{"compound": "CdS4TeZn4", "space_group": "R3m", "method": "PBEsol", "formation energy from the elements [eV atom⁻¹]": -0.65}
{"compound": "o-hafnia", "space_group": "Pca21", "system": "uniaxially strained by +1% along [100]", "observed": "unstrained HfO2 (monoclinic, P21/c): band gap = 5.7 eV", "method": "WC", "calculated energy band gap [eV]": 4.24}